compound  case  functional  remark  result
monolayer MoS2  one impact of a neutral 25 eV He atom, incident along the normal, on a line that passes 1.44 Å from S at the top and 1.89 Å from S at the top, slab at 0 K, depths below the host's highest atom, negative above it  r2SCAN molecular dynamics  one trajectory, not a mean  instantaneous projectile kinetic energy (t = 10.3 fs) 18.28 eV; instantaneous projectile kinetic energy (t = 12.5 fs) 17.85 eV; instantaneous projectile kinetic energy (t = 17 fs) 17.96 eV; instantaneous projectile kinetic energy (t = 21.3 fs) 21.56 eV; instantaneous projectile kinetic energy (t = 23.2 fs) 23.25 eV; instantaneous projectile kinetic energy (t = 27.1 fs) 24.09 eV
C–C bond cleavage in star-shaped C4* to give CCC* + C* on the Ru(10-15) surface  star-C4: three bare carbon atoms around a fourth  r2SCAN+rVV10//rev-vdW-DF2  the same calculation in rev-vdW-DF2 missed its lab check  activation energy from the adsorbed reactant 0.39 eV
amorphous In-Ga-Zn-O (In:Ga:Zn = 2:1:1)  In atom (bonded to 5 O; 2.62 Å from the defect) at an O vacancy (charge +2; the missing O was bonded to 4 In; nearest metals In at 2.1 Å, In at 2.5 Å, In at 2.6 Å, In at 2.7 Å and Zn at 3.6 Å)  HSE06 on r2SCAN geometries  such values missed their lab check, which had only other elements; a learned potential made the glass  ¹¹⁵In nuclear quadrupole coupling constant (C_Q) -209 MHz
bare monoclinic-phase ZrO2 (-111) substrate  C atom (bonded to 3 H and C; one of 2 alike) of intact adsorbed iPrOH, coverage 0.75 per nm²  PBEsol ΔSCF on r2SCAN+rVV10 geometries  not checked against measurements  core-level C 1s binding-energy shift (relative to C bonded to 3 H and C in gaseous iPrOH) -0.33 eV
gaseous SbHF2  name: difluorohydridoantimony  ωB97M-V without VV10//ωB97X-D3(BJ)  -  molecular dipole moment 3.30 D
La/V co-doped tetragonal ZrO2 (P42/nmc) with 6.25% La and 6.25% V on the cation sites  stress-free, one quasi-random Zr28La2V2O64 cell  HSE06  the same calculation in r2SCAN+rVV10 missed its lab check; the tetragonal cell is distorted, and is tetragonal only on average  mean static relative permittivity at constant strain 40.2; smallest principal component of the clamped static dielectric tensor 25.3; middle eigenvalue of the static dielectric tensor at fixed strain 45.2; largest principal static dielectric constant at fixed strain 50.0
a-Ga-Zn-O (cation ratio Ga:Zn = 1:5)  Ga atom (bonded to 4 O; 3.84 Å from the defect) at an O vacancy holding one H (charge +1; as H on metal; the missing O was bonded to 1 Ga and 2 Zn; nearest metals Ga at 1.9 Å, Zn at 2.0 Å, Zn at 2.6 Å, Zn at 2.8 Å and Zn at 2.9 Å)  r²SCAN  not checked against measurements; a learned potential made the glass; includes a lasting rearrangement of the glass; without the cell's charged background, about 0.2 eV higher per unit of positive charge; with the core hole its sign may differ  Ga 1s BE shift (initial state only) vs. mean Ga BE of the defect-free film -0.39 eV; defect-induced initial-state shift in the Ga 1s binding energy of the same atom 0.04 eV
gaseous RhMeCl⁻  triplet, anion of: chloro(methyl)rhodium  ωB97X-D3(BJ)  -  ZPVE 0.934 eV; smallest harmonic wavenumber 80 cm⁻¹; highest harmonic frequency 3073 cm⁻¹